- WReSSe3 in P3m1: PET-OMat-S (machine-learned potential) (remark: doubtful: it includes the strain energy of another functional's geometry) formation enthalpy -0.35 eV/atom
- Sc2GaPAs2 in P-6m2: PBEsol formation enthalpy -0.50 eV/atom